First-principles data

Formula & Symmetry & Method & Remark & Magnetization M [μB/atom] \\
\hline
CrFe2Ru & I4/mmm & WC & doubtful & 0.3 \\